Crystal  Theory  Remark  Reaction energy E<sub>rxn</sub>, non-interacting separate adsorbates [eV]
the reaction SiClI3* → SiClI2* + I* on Si-terminated NbSi2(10-12)  rev-vdW-DF2  not checked against measurements  -1.64